First-principles data

Within PBEsol ΔSCF on r2SCAN+rVV10 geometries, a Cl atom (in Cl3Hf; bonded to Hf; Cl-Hf 2.30 Å) of the adsorbed product of the step S-H* + HfCl4 → S-HfCl3* + HCl on Ge(100)-(2×1) with every dimer capped by one SH and one H, the SH groups aligned on one side of the row (coverage 0.78 per nm²) (remark: its lab check passed, but had no case like this; the product may have lower forms) is found to have an E_B(Cl 2p3/2) (adsorbate-free surface E_vac = 0, calibrated to one experimental line) of 204.32 eV.
A Cl atom (bonded to Al, and to 2 Hf of the surface; Cl-Al 2.26 Å, Cl-surface Hf 2.63 to 3.06 Å) of intact adsorbed AlCl3 on clean (001) face of HfO2 in the monoclinic phase (coverage 0.95 per nm²) was studied in PBEsol ΔSCF on r2SCAN+rVV10 geometries (remark: its lab check passed, but had no case like this; the surface is metastable, as it has a lower form; at best metastable, as a reacted form is lower), where its E_B(Cl 2p3/2) (adsorbate-free surface E_vac = 0, calibrated to one experimental line) equals 204.51 eV.